Calculated properties

[r2SCAN] V5S4 (I4/m, No. 87): volumetric mass density = 4.77 g/cm³, energy relative to competing phases = 96 meV/atom, atomization energy per atom = 4.99 eV atom⁻¹
[r²SCAN+rVV10] WLi2SiN4 (I-42m, No. 121): volumetric mass density = 5.41 g/cm³, energy relative to competing phases = 137 meV/atom, atomization energy per atom = 5.34 eV atom⁻¹
[r2SCAN] Cd2Sr6As2S5 (R-3m, No. 166): volumetric mass density = 4.33 g/cm³, energy relative to competing phases = 10 meV/atom, atomization energy per atom = 4.12 eV atom⁻¹
[r²SCAN+rVV10] Cs2C14As3 (P-1, No. 2): volumetric mass density = 2.92 g/cm³, energy relative to competing phases = 49 meV/atom, atomization energy per atom = 6.35 eV atom⁻¹, DOS at EF = 0.13 per eV per atom
[r²SCAN+rVV10] La2PtSb2 (I-42d): volumetric mass density = 7.99 g/cm³, energy relative to competing phases = 39 meV/atom, atomization energy per atom = 5.37 eV atom⁻¹, DOS at EF = 0.10 per eV per atom
[r²SCAN+rVV10] Ac11RaSb4Te8 (P-3m1, No. 164): volumetric mass density = 7.63 g/cm³, energy relative to competing phases = 8 meV/atom, atomization energy per atom = 4.86 eV atom⁻¹, DOS at EF = 0.42 per eV per atom
[r²SCAN+rVV10] LiZn8GaSe2S8 (P21): volumetric mass density = 4.21 g/cm³, energy relative to competing phases = 14 meV/atom, atomization energy per atom = 3.38 eV atom⁻¹
[HSE06] Si40C39 (I-4, No. 82): volumetric mass density = 3.22 g/cm³, energy relative to competing phases = 54 meV/atom
[r2SCAN] Cu3La3Sb4 (I-43d, No. 220): volumetric mass density = 7.51 g/cm³, energy relative to competing phases = -6 meV/atom, atomization energy per atom = 4.31 eV atom⁻¹
[r2SCAN] LiHf2ZrSe6 (P-31m): volumetric mass density = 6.42 g/cm³, energy relative to competing phases = 4 meV/atom, atomization energy per atom = 5.09 eV atom⁻¹, DOS at EF = 0.34 per eV per atom
[r2SCAN] Bi12HfO20 (P1): volumetric mass density = 9.07 g/cm³, energy relative to competing phases = 58 meV/atom, atomization energy per atom = 4.20 eV atom⁻¹
[PBEsol] Cr2WV2As4 (C2/m, No. 12): volumetric mass density = 8.59 g/cm³, energy relative to competing phases = -19 meV/atom, DOS at EF = 0.56 per eV per atom
[r²SCAN+U] Mo3AgO10 (P2/c, No. 13): volumetric mass density = 4.84 g/cm³, energy relative to competing phases = 36 meV/atom
[r2SCAN] ZnSO4 (Pnma, No. 62): volumetric mass density = 3.92 g/cm³, energy relative to competing phases = -49 meV/atom; vs experimental value: density = 3.8 g/cm³
[r²SCAN+U] Mn8GdSr7Se8O48 (P1, No. 1): volumetric mass density = 4.83 g/cm³, energy relative to competing phases = 91 meV/atom
[r2SCAN] TiTh2La2N5 (Immm, No. 71): volumetric mass density = 8.65 g/cm³, energy relative to competing phases = 70 meV/atom, atomization energy per atom = 6.51 eV atom⁻¹, DOS at EF = 0.22 per eV per atom